First-principles data

| Formula | Space group | System | Method | Remark | Result |
|---|---|---|---|---|---|
| CsVS2(001) surface | C2/c | 10.3 Å thick | MS1 | - | maximum spin magnetic moment on a single atom 2.077 μ_B |
| AgCuF3 | Pnma | (001) surface, 8.3 Å film | DFT (r2SCAN) | - | maximum spin magnetic moment on a single atom 0.780 μ_B |
| Mn8CoNi3Al4 | P-43m | - | hybrid DFT (HSE06) | doubtful | maximum spin magnetic moment on a single atom 3.915 μ_B |
| Sr8RuIrO12 | R-3 | - | PBEsol+SOC | - | maximum spin magnetic moment on a single atom 1.682 μ_B; maximum absolute local orbital moment 0.024 μ_B |
| InNiO3(11-20) surface | R3c | 5.2 Å thick | PBEsol+U | - | maximum spin magnetic moment on a single atom 1.124 μ_B |
| KRuTeO6(11-20) surface | P312 | 7.8 Å thick | hybrid DFT (HSE06) | not the ground state | maximum spin magnetic moment on a single atom 1.783 μ_B |
| CoTcCl6 | P-31m | neutral technetium interstitial, 24-atom supercell | r2SCAN+rVV10 | - | maximum spin magnetic moment on a single atom 2.507 μ_B |
| Pb2As3O6Br | P2_1/m | substitutional tin impurity at the arsenic site (site 1 of 3), sublattice concentration 1/12 | r2SCAN+rVV10 | doubtful: differences from other cells or methods may come from unequal k-meshes, smearings or other settings | maximum spin magnetic moment on a single atom 0.130 μ_B |
| Ba2SrFeO6(100) surface | I4/m | 5.9 Å thick | hybrid DFT (HSE06) | - | maximum spin magnetic moment on a single atom 2.335 μ_B |
| Ta3CrSe8 | P-6m2 | substitutional antimony impurity at the tantalum site (site 2 of 2), sublattice concentration 1/9 | TASK | not the ground state | maximum spin magnetic moment on a single atom 3.315 μ_B |
| Zn2VO4 | Fd-3m | - | DFT-PBEsol | - | maximum spin magnetic moment on a single atom 0.962 μ_B |
| KOsF6 | R-3 | - | DFT-PBEsol | - | maximum spin magnetic moment on a single atom 2.074 μ_B |
| LaNiO3(010) surface | C2/c | 8.2 Å thick | HISS | - | maximum spin magnetic moment on a single atom 1.092 μ_B |
| RbMgCrBr6 | P312 | (11-20) surface, 13.3 Å film | HISS | - | maximum spin magnetic moment on a single atom 3.055 μ_B |
| Ba2La2NiTe2O12 | R-3 | - | DFT (r2SCAN) | - | maximum spin magnetic moment on a single atom 1.691 μ_B |
| Ni2InTaO6 | R3 | - | DFT (r2SCAN) | - | maximum spin magnetic moment on a single atom 1.637 μ_B |
| Mg2MnCl6 | C2/m | - | vdW-DF-C09 | - | maximum spin magnetic moment on a single atom 4.592 μ_B |
| Li4MoO5 | P-1 | substitutional phosphorus impurity at the oxygen site (site 2 of 5), sublattice concentration 1/20 | DFT (r2SCAN) | doubtful: differences from other cells or methods may come from unequal k-meshes, smearings or other settings | maximum spin magnetic moment on a single atom 0.440 μ_B |
| BaVF6(11-20) surface | R-3m | 3.7 Å thick | hybrid DFT (HSE06) | - | maximum spin magnetic moment on a single atom 0.835 μ_B |
| Lu2Ga2B4O11N | P1 | - | vdW-DF-C09 | - | maximum spin magnetic moment on a single atom 0.681 μ_B |
| Cs4RuO4(001) surface | I4/m | 5.9 Å thick | DFT-PBEsol | not the ground state | maximum spin magnetic moment on a single atom 1.053 μ_B |
| KIrF6 | - | (11-20)-oriented film, roughly 8 angstroms thick, using the ordered phase's crystallographic axes, outermost fluorine atoms replaced by chlorine | DFT-PBEsol | doubtful | maximum spin magnetic moment on a single atom 0.875 μ_B |
| ordered Ga0.5Al0.5P0.5As0.5 | Pmm2 | neutral gallium-on-arsenic antisite defect, 32-atom supercell | DFT (LDA) | - | maximum spin magnetic moment on a single atom 0.010 μ_B |
| CoS2O6F2 | P-3 | - | r2SCAN+rVV10 | - | maximum spin magnetic moment on a single atom 2.687 μ_B |